First-principles data

At the rev-vdW-DF2 level, CdI2-type hafnium(IV) selenide (+1.5% biaxial strain in the (0001) plane) (remark: without LO-TO splitting) shows a maximum zone-center phonon frequency (no LO-TO splitting) of 209 1/cm.

At the DFT-PBEsol level, tetragonal C1 Si3 in P-4m2 (+3.6% biaxial strain in the (001) plane) (remark: without LO-TO splitting) shows a maximum zone-center phonon frequency (no LO-TO splitting) of 585 1/cm.